LaAuS2 (Pnnm, #58) / MACE-MPA-0 (machine-learned potential) / formation energy -1.42 eV per atom
zinc thiogallate (P-3m1, #164), lattice parameters set to ZnIn2S4 values / HSE06+D3 / calculated smallest direct gap 1.111 eV / hole mass (harmonic mean over directions) 0.548 m_e